non-crystalline B-Mg-Si-O (cation ratio B:Mg:Si = 50:40:10) was studied in r2SCAN+rVV10 (remark: a learned potential made the glass), where its average BEC of B equals 2.10 e, its average BEC of Mg equals 2.04 e, its average BEC of O equals -1.61 e and its average BEC of Si equals 3.14 e.

Within r2SCAN+rVV10, non-crystalline Si<sub>35.9</sub>Sr<sub>6.8</sub>O<sub>14.9</sub>N<sub>42.4</sub> (remark: a learned potential made the glass) is found to have an average BEC of N of -2.32 e, an average BEC of O of -2.00 e, an average BEC of Si of 3.10 e and an average BEC of Sr of 2.54 e.

Within r2SCAN+rVV10, non-crystalline Zn-Al-In-Si-O (cation ratio Zn:Al:In:Si = 55:26:13:6) (remark: a learned potential made the glass) is found to have an average BEC of Al of 2.71 e, an average BEC of In of 3.10 e, an average BEC of O of -1.95 e, an average BEC of Si of 3.24 e and an average BEC of Zn of 2.08 e.

amorphous Zr95La5 oxynitride with 20% N was studied in r2SCAN+rVV10 (remark: a learned potential made the glass), where its average BEC of La equals 4.39 e, its average BEC of N equals -3.36 e, its average BEC of O equals -2.69 e and its average BEC of Zr equals 5.09 e.

non-crystalline Al<sub>33.8</sub>Ca<sub>8.5</sub>O<sub>54.8</sub>N<sub>2.9</sub> was studied in r2SCAN+rVV10 (remark: a learned potential made the glass), where its average BEC of Al equals 2.63 e, its average BEC of Ca equals 2.37 e, its average BEC of N equals -2.11 e and its average BEC of O equals -1.88 e.

Within r2SCAN+rVV10, amorphous Y59Si41 oxide (remark: a learned potential made the glass) is found to have an average BEC of O of -2.05 e, an average BEC of Si of 3.19 e and an average BEC of Y of 3.70 e.

Within r2SCAN+rVV10, non-crystalline ITO (In:Sn = 67:33) (remark: a learned potential made the glass) is found to have an average BEC of In of 3.31 e, an average BEC of O of -2.13 e and an average BEC of Sn of 4.04 e.

Within r2SCAN+rVV10, non-crystalline Zn-Sn-Ga-O (cation ratio Zn:Sn:Ga = 48:35:17) (remark: a learned potential made the glass) is found to have an average BEC of Ga of 2.94 e, an average BEC of O of -2.04 e, an average BEC of Sn of 3.94 e and an average BEC of Zn of 2.17 e.

Within r2SCAN+rVV10, non-crystalline silicon-tellurium-selenium (31 at.% Si, 5 at.% Te and 64 at.% Se) (remark: a learned potential made the glass) is found to have an average BEC of Se of -1.08 e, an average BEC of Si of 2.19 e and an average BEC of Te of 0.31 e.

non-crystalline Mg-Al-Hf-O (cation ratio Mg:Al:Hf = 36:35:29) was studied in r2SCAN+rVV10 (remark: a learned potential made the glass), where its average BEC of Al equals 2.80 e, its average BEC of Hf equals 4.59 e, its average BEC of Mg equals 2.06 e and its average BEC of O equals -2.09 e.

non-crystalline germanium-silicon-selenium (12 at.% Ge, 15 at.% Si and 73 at.% Se) was studied in r2SCAN+rVV10 (remark: a learned potential made the glass), where its average BEC of Ge equals 2.28 e, its average BEC of Se equals -0.85 e and its average BEC of Si equals 2.29 e.

non-crystalline Zr-Nb-Al-O (cation ratio Zr:Nb:Al = 55:25:20) was studied in r2SCAN+rVV10 (remark: a learned potential made the glass), where its average BEC of Al equals 3.14 e, its average BEC of Nb equals 5.84 e, its average BEC of O equals -2.46 e and its average BEC of Zr equals 5.21 e.